Computed values

| compound | symmetry | system | method | remark | result |
|---|---|---|---|---|---|
| hexagonal CaNbB4 | P6/mmm, no. 191 | (11-20) facet, 6.2 Å thick film | LDA | - | calculated bandgap 0.00 eV |
| tetragonal CaNi4Si2 | I4/mcm, no. 140 | (101) facet, 10.1 Å thick film | r2SCAN | doubtful: the cells may differ in a second way, such as a distortion that only some of them made, so their differences needn't come from the stated change | average nearest-neighbour interatomic distance 2.348 angstrom; distance between the top and bottom atomic planes of the slab 9.779 angstrom; min. internuclear distance 2.230 angstrom |
| tetragonal Ba3InS4Cl | I4/mcm, no. 140 | neutral O in an interstitial position, calculated in a cell of 36 atoms | HSE06 | - | maximum change in position of a host atom 0.504 angstrom |
| trigonal TiMoTe4 | P-3m1, no. 164 | Bi-for-Te substitution (site 1 of 4), on 1 of 24 sublattice sites | PET-MAD-S 1.6 (machine-learned potential) | doubtful: it includes the strain energy of another functional's geometry | substitution energy 1.26 eV |
| tetragonal ThOsSi3 | I4mm, no. 107 | - | HSE06 | - | mean density of states in a window of roughly ±0.4 eV centred on EF 0.270 states/eV per atom |
| tetragonal PoSe | P4/mmm, no. 123 | - | PBEsol | - | calculated bandgap 0.00 eV |
| tetragonal TaIrZn2 | I-4m2, no. 119 | (100) facet, 10.4 Å thick film | PBEsol | - | work function φ 4.79 eV |
| rhombohedral Ir4Rh | R-3m, no. 166 | (10-11) facet, 4.7 Å thick film | r2SCAN+SOC | - | mean density of states in a window of roughly ±0.2 eV centred on EF 1.315 states/eV per atom |
| tetragonal ZrIn2Al | I4/mmm, no. 139 | (100) facet, 6.2 Å thick film | r2SCAN | - | calculated bandgap 0.00 eV |
| tetragonal Ta3Pt4 | I4/mmm, no. 139 | - | r2SCAN | - | volume per atom 16.5 A^3/atom |
| trigonal WMoSi4C6 | P3m1, no. 156 | neutral vacancy on the C sublattice (site 5 of 6), calculated in a cell of 48 atoms | TM | - | mean density of states in a window of roughly ±0.4 eV centred on EF 0.332 states/eV per atom |
| orthorhombic Pt2Cu | Cmcm, no. 63 | (001) facet, 3.9 Å thick film | HSE06 | - | mean density of states in a window of roughly ±0.2 eV centred on EF 0.551 states/eV per atom |
| orthorhombic CoAg2Ni6Cu6 | Fmm2, no. 42 | - | MACE-MPA-0 (machine-learned potential) | - | ΔHf 0.12 eV/atom |
| Sc2CrIr5B2 | P4/mbm | O substituting for B, 1 in 8 | r2SCAN | - | a 9.285 angstrom; c-axis lattice parameter 3.142 angstrom; average of the 6 shortest interatomic distances from the doping site 2.275 angstrom; ΔV/V (per-atom volumes) 1.071 % |
| tetragonal Hf2Nb2CN3 | P4/mmm, no. 123 | Ti-for-Hf substitution (next to 6 N), on 1 of 8 sublattice sites | r2SCAN+SOC | - | mean density of states in a window of roughly ±0.4 eV centred on EF 0.400 states/eV per atom |
| tetragonal Ti2Rh3 | I4/mmm, no. 139 | (001) facet, 14.9 Å thick film | r2SCAN+rVV10 | - | mean density of states in a window of roughly ±0.2 eV centred on EF 0.642 states/eV per atom |
| monoclinic Ti5Pd | P2/m, no. 10 | - | PBEsol | - | volume per atom 16.0 A^3/atom |
| hexagonal Zr3Ni2PdAl3 | P-62m, no. 189 | - | r2SCAN | - | mean density of states in a window of roughly ±0.4 eV centred on EF 0.497 states/eV per atom |
| rhombohedral perovskite LaCuO3 | - | F-for-O substitution, on 1 of 24 sublattice sites | r2SCAN | doubtful | substitution energy -1.81 eV |
| tetragonal Zr4NiGa | I422, no. 97 | (100) facet, 10.0 Å thick film | PBEsol | - | mean density of states in a window of roughly ±0.2 eV centred on EF 1.241 states/eV per atom |
| orthorhombic strontium zirconium selenide | Pnma, no. 62 | (010) facet, 7.9 Å thick film | HSE06 | - | calculated bandgap 2.16 eV |
| tetragonal HfGaAl | P4/nmm, no. 129 | (100) facet, 5.8 Å thick film | PBEsol | - | work function φ 4.18 eV |
| monoclinic Hf4Zr3CN6 | Cm, no. 8 | O-for-N substitution (site 6 of 6), on 1 of 18 sublattice sites | SevenNet-0 (machine-learned potential) | - | substitution energy -1.12 eV |
| triclinic Lu4Hf3O12 | P-1, no. 2 | (110) facet, 7.8 Å thick film | r2SCAN+D3(BJ)-ATM | - | E_vac − E_CBM 1.97 eV |
| tetragonal Sc4FeAl3 | P4/mmm, no. 123 | (110) facet, 6.8 Å thick film | PBEsol | - | average nearest-neighbour interatomic distance 2.788 angstrom; distance between the top and bottom atomic planes of the slab 4.634 angstrom; min. internuclear distance 2.500 angstrom |
| monoclinic InGa2Al3P6 | C2, no. 5 | - | LDA | - | conduction-band effective mass 0.36 m_0 |
| ScBN2 | P3m1 | - | r2SCAN | - | ΔHf -0.84 eV/atom |
| triclinic SnSi6CGe6 | P1, no. 1 | - | rMS-RPBEl | - | mean density of states in a window of roughly ±0.4 eV centred on EF 0.070 states/eV per atom |
| orthorhombic Ca2Ir4CuGe3 | C222, no. 21 | Al-for-Ge substitution (4-fold site), on 1 of 9 sublattice sites | mBEEF | doubtful: it includes the strain energy of another functional's geometry | substitution energy -0.26 eV |
| triclinic Pt4Se5STe2 | P1, no. 1 | - | r2SCAN+D3(BJ) | - | volume per atom 21.5 A^3/atom |
| monoclinic rhenium dioxide trifluoride | P21/c, no. 14 | - | r2SCANh | - | calculated widest gap in the density of states around EF 4.978 eV; calculated electronic gap between occupied and empty levels 4.978 eV |
| orthorhombic Pd6AgAl2 | Fmmm, no. 69 | - | optB88-vdW | doubtful: it includes the strain energy of another functional's geometry | ΔHf -0.53 eV/atom |